## ordered Ge0.25Si0.75O2 (C2/m), at 6 GPa
GW (G0W0@PBE) results
theoretical bandgap energy: 6.94 eV